rev-vdW-DF2 predicts that chain-C6(ad) → CCCCC(ad) + C(ad) on ruthenium (0001) (chain-C6: a chain of bare carbon atoms) (remark: not checked against measurements) has a ΔEr (each adsorbed species calculated separately) of -0.51 eV.